According to r2SCAN meta-GGA, the (1 0 0) surface of CaHo2ZrN4 (Fmm2) has a surface energy σ of 2.3 J/m2.

At the HSE06, on the structure from r2SCAN+U, of the electrons alone, at long wavelengths level, MgMnO3 (R-3) shows a birefringence δ of 0.328 and an index of refraction of 2.229.